{"compound": "CdPbTe2", "space_group": "R-3m", "method": "PBE", "density of states N(E) averaged over approximately E_F ± 0.4 eV [states/eV per atom]": 0.157}
{"compound": "Nb4Se8V", "space_group": "P6_3/mmc", "system": "neutral point defect v_Se (3-fold site), 26-atom cell", "method": "r2SCAN", "density of states N(E) averaged over approximately E_F ± 0.4 eV [states/eV per atom]": 0.333, "spin polarization near the Fermi level [%]": 10.75, "cell spin magnetic moment [Bohr magnetons]": 4.791, "highest spin moment of any atom [Bohr magnetons]": 1.855}